DFT results

optB88-vdW predicts that CoTa (space group P$\bar{6}$m2) has a density of states within about 0.2 eV of the Fermi level of 1.420 states/eV per atom, a mean Fermi velocity of 2.823 10⁵ m/s, a spin polarisation near the Fermi level of -17.41 % and a largest spin moment on one atom of 0.655 μB. LDA gives ZrN (space group Fm-3m) (on the lattice of TiN) a density of states within about 0.2 eV of the Fermi level of 0.256 states/eV per atom and a mean Fermi velocity of 12.30 10⁵ m/s. r2SCAN gives Ag2Co3 (space group R-3m) (on the lattice of Ag2Cu3) a density of states within about 0.2 eV of the Fermi level of 0.741 states/eV per atom, a spin polarisation near the Fermi level of -65.65 % and a largest spin moment on one atom of 1.986 μB. revPBE gives ScTi3O4 (space group Cmmm) a density of states within about 0.2 eV of the Fermi level of 0.537 states/eV per atom. PBE predicts that CaCu$_2$Ge$_2$ (space group I4/mmm) (on the lattice of CaCu2Si2) has a density of states within about 0.2 eV of the Fermi level of 0.293 states/eV per atom. PBE+D3(BJ) gives GeSe$_2$ (space group P$\bar{3}$m1) a density of states within about 0.2 eV of the Fermi level of 0.283 states/eV per atom and a mean Fermi velocity of 3.292 10⁵ m/s. PBE predicts that Mo$_2$NbW (space group Cmm2) has a density of states within about 0.2 eV of the Fermi level of 0.484 states/eV per atom and a mean Fermi velocity of 6.854 10⁵ m/s. PBE gives C$_4$MoTaZr$_2$ (space group C2/m) (+3% biaxial strain in the (100) plane) a density of states within about 0.2 eV of the Fermi level of 0.401 states/eV per atom, an energy relative to the unstrained cell of 33.71 meV/atom and a mean in-plane stress, positive in tension of 14.62 GPa.